Simulation summary

crystal; symmetry; case; method; remark; result
amorphous InGaZnO_x (In/Ga/Zn molar ratio 2/1/2); -; "O atom (bonded to 1 In, 1 Ga and 2 Zn; 3.55 Å from the defect) at interstitial H (charge -1; as a hydroxyl; nearest metals Ga at 2.5 Å, Ga at 2.6 Å, Zn at 2.7 Å, Zn at 2.7 Å and Zn at 3.0 Å)"; r2SCAN meta-GGA; "such values missed their lab check; a learned potential made the glass; it may ionize in a larger cell; metals trap two of the electrons, and in HSE06 such forms are almost never as stable as charge +1; includes a lasting rearrangement of the glass; the sign means little, as η is near 1"; "¹⁷O C_Q -2.06 MHz; asymmetry parameter of the nuclear quadrupole interaction 0.96"
wurtzite gallium nitride; P63mc; interstitial F atom, lowest-energy state along the hop path; DFT (PBEsol); "a rival form or path lies close; not checked against measurements"; "V_rel (q = -1, E_F = VBM) 8.2 Å^3; relaxation volume at charge -1, Fermi level at the bottom of the conduction band 2.6 Å^3"
SiOCH model surface of methylated a-SiO2 (2.8 Si-CH3/nm², 1.4 OH/nm²); -; "reaction O-H* + Ru(C6H6)(chd) → O-Ru(C6H6)(chd·H)* (Ru(C6H6)(chd) = (benzene)(1,3-cyclohexadiene)ruthenium) at a full inhibitor layer of acetic acid (bound by AcOH + OH* → C2H3O2* + H2O; 0.7 per nm²), 1.45 nm² supercell, gas pressure 10 Pa"; transition-state theory on HSE06-D3(BJ)//r²SCAN+rVV10; "not checked against measurements; a spectator ligand has slipped on or left its metal; from a constrained structure, not a true saddle; one patch of a glass that a learned potential made; the product can fall back, so it assumes a further step that takes 1 s; the slab may have a lower form; with estimated vibrations"; "lg(r_net / s⁻¹) per site, competing pathways excluded, T = 150 °C -26.1; lg(r_net / s⁻¹) per site, competing pathways excluded, T = 250 °C -24.1; lg(r_net / s⁻¹) per site, competing pathways excluded, T = 350 °C -22.7"
trinickel silicide; Pm-3m; off-center substitutional O at the Si site; r²SCAN + defect scattering theory; not checked against measurements; Δρ_0/c in the dilute limit 34.3 μΩ cm per at.%